DFT results

When Co₅Zr₄Y in P4/mmm is calculated with r2SCAN, the magnetization M is 0.43 μB/atom.

We ran r2SCAN+U on AgMnO3 in Cmmm and found that its number of electrons in occupied 4d states per Ag atom is 9.4, its barycentre of the filled part of the Ag 4d band referenced to the Fermi energy is -3.53 eV, its number of electrons in occupied 3d states per Mn atom is 4.8, its barycentre of the filled part of the Mn 3d band referenced to the Fermi energy is -4.65 eV, its number of electrons in occupied 2p states per O atom is 4.9 and its barycentre of the filled part of the O 2p band referenced to the Fermi energy is -3.82 eV.

We ran r2SCAN+rVV10 on GaGeAsSe in P3m1 and found that its dE_g/dP is -235 meV/GPa, its calculated band gap volume deformation potential is 5.77 eV, its calculated V(∂E_g^dir/∂V) is 3.97 eV and its bulk modulus under hydrostatic loading is 24.5 GPa.

When Zn₂Ru₁₂P₇ in P6̄ is calculated with r2SCAN, the 4d-projected local density of states at the Fermi level per eV per ruthenium atom is 0.52, the 3d-projected local density of states at the Fermi level per eV per zinc atom is 0.004 and the 3p-projected local density of states at the Fermi level per eV per phosphorus atom is 0.061.